crystal, symmetry, functional, calculated band gap [eV]
ZrTa2VS8, P2/m, PBEsol+DMFT, 0.00